First-principles data

Formula & Symmetry & Case & Theory & Remark & Result \\
\hline
cuprite (Cu$_{2}$O) & - & Cl$_\text{O}$-Cl$_\text{O}$ associate & DFT (r2SCAN) & - & binding energy (positive if they attract) (Cl_O(+1) + Cl_O(+1) → Cl_O–Cl_O(+2)) 0.42 eV \\
bixbyite In$_{2}$O$_{3}$ & - & Va$_\text{In}$-Si$_\text{In}$ associate & DFT (r2SCAN) & the host may rearrange around Si_In–v_In(+3); v_In(+2) can rearrange into a lower defect; the host may rearrange around v_In(+2) & binding energy (positive if they attract) (Si_In(+1) + v_In(+2) → Si_In–v_In(+3)) 0.75 eV \\
monoclinic HfO$_{2}$ & - & Si$_\text{Hf}$-Ca$_\text{Hf}$ associate & hybrid DFT (HSE06) & some electrons of Ca_Hf–Si_Hf(-4) may be the host's own; Ca_Hf–Si_Hf(-4) may not be converged; some electrons of Si_Hf(-2) may be the host's own & binding energy (positive if they attract) (Fermi level at the conduction band's bottom) -0.35 eV \\
β-Ga$_{2}$O$_{3}$ & - & H$_\text{i}$-Si$_\text{Ga}$ associate & hybrid DFT (HSE06) & - & binding energy (positive if they attract) (Fermi level at the host's own trapped hole's level) -0.30 eV; binding energy (positive if they attract) (Fermi level at mid-gap) -0.30 eV; binding energy (positive if they attract) (Fermi level at the conduction band's bottom) 0.08 eV; binding energy (positive if they attract) (between neutral defects) 0.08 eV \\
wurtzite GaN & P63mc & Li on Ga's site next to interstitial Be & DFT (r2SCAN) & Li_Ga–Be_i(0) can rearrange into a lower defect; Li_Ga–Be_i(0) is lower with its parts further apart; Li_Ga–Be_i can rearrange into a lower defect & binding energy (positive if they attract) (Li_Ga(-2) + Be_i(+2) → Li_Ga–Be_i(0)) 3.65 eV \\
quartz (SiO$_{2}$) & P3$_{2}$21, trigonal & Cu$_\text{i}$-Al$_\text{Si}$ associate & PBE0 & the host may rearrange around Al_Si–Cu_i(-2); the host may rearrange around Cu_i(-1) & binding energy (positive if they attract) (Al_Si(-1) + Cu_i(-1) → Al_Si–Cu_i(-2)) -0.41 eV \\
InGaZnO4 & P2/m & F on O's site next to Si on Ga's site, an ordered alloy & PBE0 & - & binding energy (positive if they attract) (F_O(+1) + Si_Ga(+1) → F_O–Si_Ga(+2)) -0.31 eV \\
wurtzite AlN & - & Va$_\text{Al}$-B$_\text{Al}$ associate & hybrid DFT (HSE06) & B_Al–v_Al can rearrange into a lower defect; v_Al can rearrange into a lower defect & binding energy (positive if they attract) (B_Al(0) + v_Al(+1) → B_Al–v_Al(+1)) 0.59 eV; binding energy (positive if they attract) (B_Al(0) + v_Al(0) → B_Al–v_Al(0)) 0.51 eV; binding energy (positive if they attract) (B_Al(0) + v_Al(-1) → B_Al–v_Al(-1)) 0.54 eV; binding energy (positive if they attract) (B_Al(0) + v_Al(-2) → B_Al–v_Al(-2)) 0.45 eV; binding energy (positive if they attract) (B_Al(0) + v_Al(-3) → B_Al–v_Al(-3)) 0.31 eV \\